DLPNO-CCSD(T)/CBS//B3LYP-D4 plus ωB97M-V/SMD solvation predicts that the Si–Si bond-breaking reaction of HF₂⁻ with SiH₃-SiH₃, a cluster model for silicon, in water (no further explicit waters, etchant at 1 mol/L, associative path) (remark: this method missed its lab check; the change with temperature is unreliable; B3LYP-D4 and ωB97M-V disagree, so the saddle may be misplaced; with so few waters the barrier may be far off) has a log10 of the Eyring rate per bond in s⁻¹ (80 °C, 1 mol/L of etchant) of 1.0.